Computed values

[HSEsol] SnAg2Te2 in P-3m1, No. 164: atomic volume = 26.7 A^3/atom
[r2SCAN] Au2NaKS4 in P4/mnc, No. 128: atomic volume = 23.4 A^3/atom